First-principles data

r2SCAN run on DyFe5B2 (Immm), (011) surface finished: surface formation energy = 2.52 J/m^2
r2SCAN run on Th2In (I4/mcm), (312) surface finished: surface formation energy = 1.16 J/m^2
r2SCAN run on ZrW₂ (Fd3̄m, cubic), (311)-oriented surface finished: surface formation energy = 3.11 J/m^2
r2SCAN run on Zr₃GeSi (Cmmm, orthorhombic), (110)-oriented surface finished: surface formation energy = 1.94 J/m^2
r2SCAN run on Ta₂Si (I4/mcm, tetragonal), (112)-oriented surface finished: surface formation energy = 2.66 J/m^2
r2SCAN run on HgBi2 (P-3m1), (11-20) surface finished: surface formation energy = 0.27 J/m^2
r2SCAN+rVV10 run on K₃BrCl₂ (Immm, orthorhombic), (110)-oriented surface finished: surface formation energy = 0.29 J/m^2
r2SCAN+rVV10 run on hexagonal La2O3 (P-3m1), (0001) surface finished: surface formation energy = 0.98 J/m^2
r2SCAN run on double perovskite Sr₂CuTeO₆, (101)-oriented surface (remark: may be polar) finished: surface formation energy = 1.35 J/m^2
r2SCAN+rVV10 run on Fe₅B₂ (C2/c, monoclinic), (111)-oriented surface finished: surface formation energy = 2.93 J/m^2
r2SCAN run on CdSb₂O₆ (P3̄1m, trigonal), (0001)-oriented surface (remark: may be polar) finished: surface formation energy = 1.74 J/m^2
r2SCAN run on Sc5Ga3 (C2/m), (111) surface finished: surface formation energy = 1.45 J/m^2
r2SCAN run on X2-Lu₂SiO₅, (101̄)-oriented surface finished: surface formation energy = 1.15 J/m^2
r2SCAN run on ScTe5 (P-1), (01-1) surface (remark: perhaps lowered by a distortion) finished: surface formation energy = 0.16 J/m^2
r2SCAN run on MgAs₂O₄ (P4₂/mbc, tetragonal), (100)-oriented surface finished: surface formation energy = 0.47 J/m^2
r2SCAN run on ZnSc₆S₄ (Cmcm, orthorhombic), (130)-oriented surface finished: surface formation energy = 0.86 J/m^2
r2SCAN run on Hf₃SnO₈ (P1, triclinic), (010)-oriented surface finished: surface formation energy = 1.49 J/m^2
r2SCAN+rVV10 run on NbICl₃ (Immm, orthorhombic), (010)-oriented surface finished: surface formation energy = 0.13 J/m^2
r2SCAN+rVV10 run on ZnIn₂Se₄ (I4̄, tetragonal), (101)-oriented surface (remark: may be polar) finished: surface formation energy = 0.58 J/m^2
r2SCAN run on Zr₉Mo₄B (P6₃/mmc, hexagonal), (303̄1)-oriented surface finished: surface formation energy = 2.12 J/m^2
r2SCAN run on Ba(O₂)₂ (C2/c, monoclinic), (001)-oriented surface finished: surface formation energy = 0.28 J/m^2
r2SCAN run on Zr₃NbCo₈ (R3m, rhombohedral), (112̄6)-oriented surface finished: surface formation energy = 2.38 J/m^2
r2SCAN run on Sr₄Cd₃Si₅ (P6̄m2, hexagonal), (101̄3)-oriented surface finished: surface formation energy = 0.78 J/m^2
r2SCAN+rVV10 run on BaPbCl₂F₂ (P4/nmm, tetragonal), (001)-oriented surface finished: surface formation energy = 0.31 J/m^2
r2SCAN run on CsZnGaF6 (Imma), (011) surface finished: surface formation energy = 0.51 J/m^2
r2SCAN+rVV10 run on Ba5Bi2O2 (Ima2), (100) surface finished: surface formation energy = 0.50 J/m^2
r2SCAN run on Y₂ZnO₄ (C2/m, monoclinic), (111)-oriented surface finished: surface formation energy = 0.79 J/m^2
r2SCAN run on SrCaGa₄O₈ (Imm2, orthorhombic), (100)-oriented surface finished: surface formation energy = 1.17 J/m^2
r2SCAN+rVV10 run on Ag₄TeSe₅ (Pm, monoclinic), (111)-oriented surface finished: surface formation energy = 0.39 J/m^2
r2SCAN run on 312 MAX phase Ti₃GeC₂, (101̄1)-oriented surface finished: surface formation energy = 2.23 J/m^2
r2SCAN+rVV10 run on Y3N2 (R-3m), (01-15) surface finished: surface formation energy = 1.22 J/m^2
r2SCAN run on Ca₂InRuO₆ (C2/m, monoclinic), (021)-oriented surface (remark: may be polar) finished: surface formation energy = 1.42 J/m^2